We ran r2SCAN on Hf₃PdS₆ (space group R3̄) and found that its real part of the relative permittivity at 633 nm is 4.6 and its absorptive part ε2 of the complex permittivity for 633 nm light is 7.5. When Zn₄Pt₅Ta (space group P4/mmm) is calculated with r2SCAN, the real part of the relative permittivity at 633 nm is -6.0 and the absorptive part ε2 of the complex permittivity for 633 nm light is 19. We ran r2SCAN on InCuNiMg (space group F4̄3m) and found that its real part of the relative permittivity at 633 nm is 2.9 and its absorptive part ε2 of the complex permittivity for 633 nm light is 8.8. When Rh₄TaTi₅ (space group P4/mmm) is calculated with r2SCAN, the real part of the relative permittivity at 633 nm is 1.8 and the absorptive part ε2 of the complex permittivity for 633 nm light is 16. When Ti₅HfC₅ (space group C2/m) is calculated with r2SCAN, the real part of the relative permittivity at 633 nm is 1.1 and the absorptive part ε2 of the complex permittivity for 633 nm light is 17. We ran r2SCAN on Zr₈Hf (space group P6/mmm) and found that its real part of the relative permittivity at 633 nm is 4.0 and its absorptive part ε2 of the complex permittivity for 633 nm light is 24. When ZnAgMg₂ (space group P4/mmm) is calculated with r2SCAN, the real part of the relative permittivity at 633 nm is -30 and the absorptive part ε2 of the complex permittivity for 633 nm light is 15. When Cu₅Pd₄ (space group I4/mmm) is calculated with r2SCAN, the real part of the relative permittivity at 633 nm is -11 and the absorptive part ε2 of the complex permittivity for 633 nm light is 16.